First-principles data

## Er contact on ZnTe(110)
r2SCAN with HSE06 band edges results
remark: this method failed a lab check: a barrier's change between two contacts on one III–V crystal; this method failed a lab check: a barrier's change between two nitrides or other such compounds on Si or Ge; 4f levels left out
E_c − E_F at the interface: 0.603 eV
E_F − E_v at the interface: 1.36 eV

## HfO2(001) (tetragonal zirconia type)–NiAl(110) interface
r2SCAN+rVV10 with HSE06 band edges results
E_c − E_F at the interface: 1.56 eV

## HfSi2 contact on Si(111)
r2SCAN with HSE06 band edges results
E_c − E_F at the interface: 0.472 eV
E_F − E_v at the interface: 0.647 eV
experiment: HfSi2 on Si: Schottky barrier for electrons 0.54 eV (n-type Si)

## thortveitite-type Sc2Si2O7(111)–Pd(001) interface
r2SCAN+rVV10 with HSE06 band edges results
E_c − E_F at the interface: 2.74 eV

## Cu(111)/AlPO4(0001)
r2SCAN+rVV10 with HSE06 band edges results
remark: this method failed a lab check: a barrier's change between two metals on one substrate
E_c − E_F at the interface: 3.19 eV
E_F − E_v at the interface: 4.65 eV

## C2/m Ni3Sn4(001) on Fm-3m GeTe(100)
r2SCAN+rVV10 with HSE06 band edges results
remark: this method failed a lab check: a barrier's change between two metals on one substrate
E_c − E_F at the interface: 0.291 eV
E_F − E_v at the interface: -0.00985 eV

## Sr(0001)/GaP(110)
r2SCAN+rVV10 with HSE06 band edges results
remark: this method failed a lab check: a barrier's change between two metals on one substrate
E_c − E_F at the interface: 1.15 eV
E_F − E_v at the interface: 1.06 eV

## Ca5Si3 contact on SiGe(100)
r2SCAN with HSE06 band edges results
E_c − E_F at the interface: 0.411 eV
E_F − E_v at the interface: 0.623 eV

## 1L WSSe (S side down) supported on HfTe2
r2SCAN+rVV10 with HSE06 band edges results
remark: this method failed a lab check: a barrier's change between two contacts, against spectra
E_c − E_F at the interface: 0.845 eV
E_F − E_v at the interface: 1.09 eV

## Re(0001)/Ba3P2O8(0001)
r2SCAN+rVV10 with HSE06 band edges results
remark: this method failed a lab check: a barrier's change between two metals on one substrate
E_c − E_F at the interface: 2.66 eV
E_F − E_v at the interface: 4.40 eV

## P4/nmm TaMoN(001) on F-43m CdS(100)
r2SCAN+rVV10 with HSE06 band edges results
remark: this method failed a lab check: a barrier's change between two metals on one substrate
E_c − E_F at the interface: -0.467 eV
E_F − E_v at the interface: 2.58 eV

## Pm-3m Pd3Sn(100) on P-4m2 InGaSb2(001) [zincblende (100)]
r2SCAN+rVV10 with HSE06 band edges results
remark: this method failed a lab check: a barrier's change between two metals on one substrate
E_c − E_F at the interface: 0.113 eV
E_F − E_v at the interface: -0.000934 eV

## YPt2(111)/PbO(100)
r2SCAN+rVV10 with HSE06 band edges results
remark: this method failed a lab check: a barrier's change between two metals on one substrate
E_c − E_F at the interface: 0.433 eV
E_F − E_v at the interface: 2.47 eV

## Pd(111)/K2Se3(110), coincidence cell 2
r2SCAN+rVV10 with HSE06 band edges results
remark: this method failed a lab check: a barrier's change between two metals on one substrate
E_c − E_F at the interface: 1.00 eV
E_F − E_v at the interface: 0.479 eV

## TaB2(0001)/InP(111)B, coincidence cell 2
r2SCAN+rVV10 with HSE06 band edges results
remark: this method failed a lab check: a barrier's change between two metals on one substrate
E_c − E_F at the interface: 0.100 eV
E_F − E_v at the interface: 1.28 eV

## Ba contact on InAs(100)
r2SCAN with HSE06 band edges results
remark: this method failed a lab check: a barrier's change between two contacts on one III–V crystal; this method failed a lab check: a barrier's change between two nitrides or other such compounds on Si or Ge
E_c − E_F at the interface: -0.683 eV
E_F − E_v at the interface: 0.933 eV

## Ni(001) on WO3(−101) (monoclinic tungsten trioxide structure)
r2SCAN+rVV10 with HSE06 band edges results
E_c − E_F at the interface: 0.0564 eV

## LaBi(100)/CsAuCl3(001)
r2SCAN+rVV10 with HSE06 band edges results
remark: this method failed a lab check: a barrier's change between two metals on one substrate
E_c − E_F at the interface: 0.0765 eV
E_F − E_v at the interface: 0.763 eV

## 1L phosphorene supported on Mg(10-10)
r2SCAN+rVV10 with HSE06 band edges results
remark: this method failed a lab check: a barrier's change between two contacts, against spectra
E_c − E_F at the interface: 0.297 eV
E_F − E_v at the interface: 1.22 eV

## Im-3m W(111) on P63mc MgTe(10-10)
r2SCAN+rVV10 with HSE06 band edges results
remark: this method failed a lab check: a barrier's change between two metals on one substrate
E_c − E_F at the interface: 1.55 eV
E_F − E_v at the interface: 1.56 eV

## Ti5Si3(10-10)/Bi4Si3O12(110)
r2SCAN+rVV10 with HSE06 band edges results
remark: this method failed a lab check: a barrier's change between two metals on one substrate
E_c − E_F at the interface: 1.96 eV
E_F − E_v at the interface: 2.87 eV

## Mo2C(010)/CaMg2Sb2(0001)
r2SCAN+rVV10 with HSE06 band edges results
remark: this method failed a lab check: a barrier's change between two metals on one substrate
E_c − E_F at the interface: 0.594 eV
E_F − E_v at the interface: 0.581 eV

## Co2Si(100)/PbTi3O7(100), coincidence cell 3
r2SCAN+rVV10 with HSE06 band edges results
remark: this method failed a lab check: a barrier's change between two metals on one substrate
E_c − E_F at the interface: 0.635 eV
E_F − E_v at the interface: 2.65 eV

## PrMg(110)/Ca3GeO(121)
r2SCAN+rVV10 with HSE06 band edges results
remark: this method failed a lab check: a barrier's change between two metals on one substrate; 4f levels left out
E_c − E_F at the interface: 0.487 eV
E_F − E_v at the interface: 0.122 eV